First-principles data

ScCaRbCl6 (P-31c) by r2SCAN+rVV10 → electron density-of-states effective mass 31 m_0, Nc at 300 K 4.3e+21 per cm³, energy separation between the two lowest conduction bands 0.00 eV, hole eff. mass 14 m_0, hole DOS mass mdh 18 m_0, 300 K effective density of valence-band states NV 1.9e+21 per cm³
VTi4H10 (I4/m) by r2SCAN → intraband plasma frequency 2.68 eV, rms Fermi velocity ⟨v_F²⟩^(1/2) 2.11 ×10⁵ m/s, product of resistivity and mean free path 16.5 ×10⁻¹⁶ Ω m², minimum plasma frequency 2.60 eV, maximum Drude plasma frequency 2.72 eV, ρλ product along the best axis 15.6 ×10⁻¹⁶ Ω m²